With r2SCAN+rVV10, we obtain for the reaction O-Co(C5H5)* + MeOH → O-Co(OMe)* + CpH (co-reactant's ligand exchange; following O-H* + CoCp2 → O-Co(C5H5)* + CpH; the grafted Co is bonded to one O and one OH of the surface) on low-cristobalite SiO2(101) with 4.9 single silanol groups per square nanometre (1.63 nm² simulation cell) (remark: this method missed its lab check on barriers; a spin crossing wasn't calculated; the reference surface isn't in its lowest form; the reference surface relaxed to a lower form) an energy of the transition state above the separated reactants of 0.02 eV and a reverse reaction barrier relative to the adsorbed product state of 0.65 eV.

With rev-vdW-DF2 on r2SCAN+rVV10 geometries, we obtain for the reaction Si-H + HBr → Si-Br + H2 of one molecule with one Si-H bond in amorphous SiC:H dielectric whose H atomic fraction is 42% (represented by Si40C44H60) (single site chosen for low TS energy, bond length: 1.5 Å, attacked Si coordination: 1 H + 3 C, leaving H coordination: 1 Si) (remark: barely checked against measurements; the glass is a bond-switching model; probably about 0.2 eV too low, to judge by coupled cluster on molecules) a saddle-point energy (isolated molecule + pristine glass taken as zero) of 0.39 eV.

With rev-vdW-DF2//r2SCAN+rVV10, we obtain for the etch step (*N)2(*NH)SiF + HCl(g) → (*N)(*NH)SiClF + *NH (HCl breaking the Si-N back bond (to *N)) on amorphous Si3N4 with 4.3 NH2 and 4.3 NH per nm² (at the Si that starts bonded to F at 1.61, N at 1.70, N at 1.78 and N at 1.82 Å, whose 1.78 Å bond breaks, 1.16 nm² cell) (remark: r2SCAN+rVV10 missed its lab check on barriers; a higher saddle may lie on the way; its edge-sharing tetrahedra may be unusually reactive; one patch of a glass that a learned potential made; one site of one small amorphous model; the saddle covers only part of the step; the surface is metastable, as it has a lower form) a ΔETS vs. isolated reactants of 0.35 eV and a backward barrier of 1.03 eV.

Calculations on the etch step (*Ge)3GeBr + Br(g) → (*Ge)2GeBr2 + *Ge• (Br• breaking the Ge-Ge back bond) on Ge(111):H with one H per top Ge (in-plane supercell area: 1.25 nm2) with rev-vdW-DF2//r2SCAN+rVV10 (remark: r2SCAN+rVV10 missed its lab check on barriers; a barrierless path may exist; its electronic state is in doubt; semilocal DFT tends to lower or remove radicals' barriers; the products lie above the transition state; the saddle covers only part of the step; the saddle may be that of another motion; without the halogen atom's spin-orbit coupling) yield a ΔETS (relative to the separated reactants) of -1.09 eV.

With r2SCAN on r2SCAN+rVV10 geometries, we obtain for the reaction Si-O + H2S → Si-SH + H-O of one molecule with one Si-O bond in BPSG (Si28B6P4O75 model, Si:B:P = 14:3:2) (at one 1.66 Å bond selected for a low transition-state energy, attacked Si coordinated by 4 O, leaving O by 1 P and 1 Si, Si–O–P angle 123°) (remark: barely checked against measurements; the glass is a bond-switching model; other bonds change too; probably about 0.2 eV too low, to judge by coupled cluster on molecules; includes a lasting rearrangement of the glass) a saddle-point energy (isolated molecule + pristine glass taken as zero) of 1.35 eV.

With r2SCAN on r2SCAN+rVV10 geometries, we obtain for the reaction Si-H + CH3OH → Si-OCH3 + H2 of one molecule with one Si-H bond in a-Si:H with C_H = 10 at.% (simulation cell: H12Si108) (one 1.49 Å Si–H bond chosen for a low-energy product, attacked Si bonded to 1 H and 3 Si, leaving H bonded to 1 Si) (remark: barely checked against measurements; a learned potential made the glass; some cells of the glass have a lower form; probably about 0.2 eV too low, to judge by coupled cluster on molecules) a saddle-point energy (isolated molecule + pristine glass taken as zero) of 1.56 eV.

Calculations on the reaction Si-N + HCl → Si-Cl + H-N of one molecule with one Si-N bond in hydrogenated silicon-rich silicon nitride (SRN, a-SiN:H, H atomic fraction 13%) represented by Si52N56H16 (single site chosen for low TS energy: bond length 1.76 Å, attacked Si bound to 3 N and 1 Si, leaving N bound to 3 Si, Si–N–Si angles of 106° and 117° to the reacting bond) with r2SCAN+rVV10 (remark: barely checked against measurements; the glass is a bond-switching model; probably about 0.2 eV too low, to judge by coupled cluster on molecules; the highest of 2 saddles; the attacked bond doesn't fully break) yield a saddle-point energy (isolated molecule + pristine glass taken as zero) of -0.17 eV and an Ea (from the molecule's lowest state next to the bond) of 0.26 eV.

Calculations on the reaction Ge-S + HCl → Ge-Cl + H-S of one molecule with one Ge-S bond in non-crystalline GeS2 (a single typical 2.21 Å bond between the attacked Ge (bound to 4 S) and the leaving S (bound to 2 Ge, bond angle 98°)) with r2SCAN+rVV10 (remark: barely checked against measurements; a learned potential made the glass; probably about 0.2 eV too low, to judge by coupled cluster on molecules; leaves out any barrier to the bond's final parting) yield a saddle-point energy (isolated molecule + pristine glass taken as zero) of 1.12 eV and an Ea (from the molecule's lowest state next to the bond) of 0.90 eV.